## C14 Laves phase ZrRe2(10-10) slab, film thickness 13.7 Å
GGA-PBE results
work function: 3.88 eV

## In4Te3 in R-3m, neutral In-on-Te antisite (site 2 of 2), 28-atom cell, Te-rich
GGA-PBE results
remark: doubtful: it includes the strain energy of another functional's geometry
defect formation energy: 1.66 eV